- trigonal Hf2MoN4Zr in P3m1, no. 156: DFT (PBEsol) lattice constant a 3.041 Å, lattice constant c 11.36 Å, density 10.95 g/cm³, mean distance to the nearest neighbour 2.234 Å, shortest distance from Zr to its first shell of neighbours 2.307 Å, longest distance from Zr to its first shell of neighbours 2.328 Å
- orthorhombic ordered YTa0.5Nb0.5O4 in C222, no. 21, at 3 GPa: DFT (PBE) lattice constant a 5.654 Å, lattice constant b 10.99 Å, lattice constant c 5.654 Å, density 5.478 g/cm³, mean distance to the nearest neighbour 2.012 Å
- trigonal CNNbV in P3m1, no. 156, +1.5% biaxial strain in the (11-20) plane: DFT (PBE) lattice constant a 2.975 Å, lattice constant c 5.349 Å, density 6.965 g/cm³, mean distance to the nearest neighbour 2.128 Å, shortest distance from Nb to its first shell of neighbours 2.196 Å, longest distance from Nb to its first shell of neighbours 2.235 Å
- rhombohedral lanthanum aluminium oxide, +3% biaxial strain in the (11-20) plane: DFT-LDA lattice constant a 5.406 Å, lattice constant c 13.34 Å, density 6.473 g/cm³, mean distance to the nearest neighbour 2.024 Å, shortest distance from Al to its first shell of neighbours 1.891 Å, longest distance from Al to its first shell of neighbours 1.931 Å [measured: unstrained LaAlO3 (pseudocubic perovskite, R-3c): density = 6.51 g/cm³ (single crystal, 298 K); unstrained LaAlO3 (pseudocubic, R-3c): a = 3.792 Å (298 K, pseudocubic cell)]
- tetragonal CoFeNi in I4mm, no. 107: DFT (PBE) lattice constant a 2.490 Å, lattice constant c 10.83 Å, density 8.585 g/cm³, mean distance to the nearest neighbour 2.486 Å, shortest distance from Fe to its first shell of neighbours 2.490 Å, longest distance from Fe to its first shell of neighbours 2.544 Å
- tetragonal Co2KO6Y in P4/mmm, no. 123: DFT (PBEsol) lattice constant a 5.400 Å, lattice constant c 3.568 Å, density 5.456 g/cm³, mean distance to the nearest neighbour 1.998 Å
- tetragonal tin(IV) oxide in I-42d, no. 122: DFT (PBEsol) lattice constant a 5.792 Å, lattice constant c 7.862 Å, density 3.796 g/cm³, mean distance to the nearest neighbour 1.955 Å [measured: SnO2 (cassiterite, P42/mnm): density = 6.9 g/cm³ (average for mineral)]
- orthorhombic N3Sc2Y in Immm, no. 71: DFT (PBE) lattice constant a 3.284 Å, lattice constant b 4.676 Å, lattice constant c 9.874 Å, density 4.838 g/cm³, mean distance to the nearest neighbour 2.280 Å